DFT results

HSE06 gives Sr2Pd2Ga [Fdd2] a DOS near E$_F$ (about ±0.4 eV) of 0.415 states/eV per atom.
HSE06 gives MgCdHg2Se4 [Pmm2] an electron band mass of 0.09 m_0.
PBEsol gives Hf$_2$Zr$_2$C$_3$S [No. 35] ((2+2) SL) a DOS near E$_F$ (about ±0.4 eV) of 0.255 states/eV per atom.
N12 predicts that Pd2NiPtSi2 [Pmm2] (3 + 3 superlattice) has a mean atomic volume of 13.6 Å3/atom.